## zinc-blende GaAs (F-43m), B on Ga's site next to a vacancy of Ga, charge -1, Cs symmetry, local vibrational mode: the highest of 3, mainly a stretch of As-B
RPBE at r2SCAN's lattice results
harmonic wavenumber (64-site cell, one k-point): 520 cm-1

## α-quartz GeO$_{2}$ (P3$_{1}$21, no. 152), substitutional fluorine impurity at the oxygen site complexed with a substitutional silicon impurity at the germanium site, charge +1, C1 symmetry, local vibrational mode: the highest of 9
PBEsol at r2SCAN's lattice results
remark: its lab check passed, but had no case like this; may lie within the host's longitudinal optical band
harmonic wavenumber: 1012 cm-1

## β-Si$_{3}$N$_{4}$(0001) surface terminated with 6.0 NH$_{2}$ and 6.0 NH per nm², band of the antisymmetric Si-N stretch of NH bonded to two Si (one mode per cell) at the reacting site before the step N-H* + HfCl4 → N-HfCl3* + HCl, in-plane cell area of 1.5 nm²
rev-vdW-DF2 results
remark: such values missed their lab check in r2SCAN+rVV10; less sure, as it couples to atoms that were held
harmonic wavenumber: 927 cm-1

## monoclinic HfO$_{2}$ (P2$_{1}$/c, no. 14), substitutional carbon impurity at the oxygen site complexed with a substitutional lanthanum impurity at the hafnium site, charge +3, at a 3-fold site of O, C1 symmetry, local vibrational mode: the highest of 3, mainly a stretch of O-C
r²SCAN results
remark: its lab check passed, but had no case like this
harmonic wavenumber: 1322 cm-1
harmonic wavenumber (¹³C in place of ¹²C at the defect's C): 1291 cm-1
harmonic wavenumber (¹⁸O in place of ¹⁶O at an O 1.30 Å from the defect's C): 1297 cm-1

## clean Ge(100)-p(2×2) with buckled dimers, band of the rock of CH3 bonded to C (mixed with the skeletal bend at N bonded to two C and Hf; skeletal bend at Hf bonded to two Ge and three N; the 3rd highest in wavenumber of 3 such; one mode per cell) at the reacting site after the step Hf(NEtMe)4 → Hf(NEtMe)3* + NEtMe*, in-plane cell area of 1.3 nm²
r2SCAN+rVV10 results
remark: the product may have lower forms
harmonic wavenumber: 405 cm-1
harmonic wavenumber with D in place of H: 358 cm-1

## bixbyite In$_{2}$O$_{3}$ (Ia-3, no. 206), substitutional tungsten impurity at the indium site complexed with a native oxygen interstitial, charge +1, C1 symmetry, local vibrational mode: the highest of 5, mainly a stretch of W-O
r²SCAN results
remark: its lab check passed, but had no case like this
harmonic wavenumber: 854 cm-1
harmonic wavenumber (¹⁸O in place of ¹⁶O at the defect's O): 829 cm-1
harmonic wavenumber (¹⁸O in place of ¹⁶O at an O 2.39 Å from the defect's O): 845 cm-1

## hexagonal GaN, substitutional lithium impurity at the gallium site, charge -2, C3v symmetry, local vibrational mode: the 6th highest of 7, 2-fold degenerate, in a phonon gap
r²SCAN results
remark: its lab check passed, but had no case like this
harmonic wavenumber: 425 cm-1
harmonic wavenumber (⁶Li in place of ⁷Li at the defect's Li): 433 cm-1

## 2H-AlN, substitutional carbon impurity at the nitrogen site complexed with hydrogen at an interstitial site, charge +4, C1 symmetry, local vibrational mode: the 3rd highest of 4, a bend or wag of H across its bond to C
RPBE at r2SCAN's lattice results
remark: the structure may be metastable in r2SCAN
harmonic wavenumber: 1122 cm-1

## 4H-SiC, silicon-on-carbon antisite complexed with nitrogen at an interstitial site, 4H polytype, charge +1, C1 symmetry, local vibrational mode: the 2nd highest of 5, in a phonon gap
RPBE at r2SCAN's lattice results
remark: its lab check passed, but had no case like this
harmonic wavenumber: 698 cm-1

## monoclinic ZrO2 (P21/c), C on O's site next to Ga on Zr's site, charge +3, at a 3-fold site of O, C1 symmetry, local vibrational mode: the 3rd highest of 3, mainly a stretch of Ga-C
RPBE at r2SCAN's lattice results
remark: its lab check passed, but had no case like this; may lie within the host's longitudinal optical band
harmonic wavenumber: 805 cm-1

## α-cristobalite SiO$_{2}$(101) surface with 4.9 single silanol groups per nm², band of the O-H stretch of weakly hydrogen-bonded OH bonded to Si (the higher in wavenumber of 2 such; 3 modes per cell) at the reacting site before the step O-H* + Hf(OMe)4 → O-Hf(OMe)3* + MeOH, in-plane cell area of 1.6 nm²
rev-vdW-DF2 results
remark: such values missed their lab check in r2SCAN+rVV10
harmonic wavenumber (intensity-weighted mean): 3622 cm-1

## amorphous InGaZnO4 with 6.9 OH per nm², band of the bend of OH bonded to Ga (the higher in wavenumber of 2 such; one mode per cell) at the reacting site before the step O-H* + O-AlCl2* → (O)2AlCl* + HCl (earlier: AlCl3 monomer binds at O-H and loses Cl as HCl), 1.2 nm² cell
rev-vdW-DF2 results
remark: such values missed their lab check in r2SCAN+rVV10; one small patch, and a learned potential made the glass; other bonds also changed, which the equation doesn't show
harmonic wavenumber: 866 cm-1

## bare tungsten (110) substrate, band of the C-O stretch of O bonded to C and two W (one mode per cell) at the reacting site after the step Ru(dmbd)(CO)3 → Ru(dmbd)(CO)2* + CO* (dmbd = 2,3-dimethylbutadiene), in-plane cell area of 1.1 nm²
rev-vdW-DF2 results
remark: such values missed their lab check in r2SCAN+rVV10; the product may have lower forms
harmonic wavenumber: 1046 cm-1

## bare ruthenium (0001) substrate, band of the rock of CH3 bonded to Al and Ru (the lower in wavenumber of 2 such; one mode per cell) at the reacting site after the step AlMe3 → AlMe2* + Me*, in-plane cell area of 1.0 nm²
rev-vdW-DF2 results
remark: such values missed their lab check in r2SCAN+rVV10; the product may have lower forms
harmonic wavenumber: 506 cm-1

## bare molybdenum (110) substrate, band of the Mo-F stretch of F bonded to Mo and W (one mode per cell) at the reacting site before the step WF4* → WF3* + F* (earlier: WF6 dissociates at its bond to F, then the fragment gives F to the face), in-plane cell area of 1.1 nm²
GGA-PBEsol results
remark: such values missed their lab check in r2SCAN+rVV10
harmonic wavenumber: 347 cm-1

## otherwise H-covered Si(111), band of the bend of SiH bonded to three Si (4 modes per cell) beside the reacting site before the step B2H6(g) → BH3* + BH3(g) (at two neighbouring top atoms (bare Si and bare Si)), 1.2 nm² cell
GGA-PBEsol results
harmonic wavenumber (intensity-weighted mean): 590 cm-1